r²SCAN+rVV10 gives Ca2ScIn3O8 [Cm] (remark: doubtful: it includes the strain energy of another functional's geometry) an energy of mixing ΔE_mix (reference states: CaSc2O4 and CaIn2O4, both in space group Cmcm) of 8.891 meV/atom.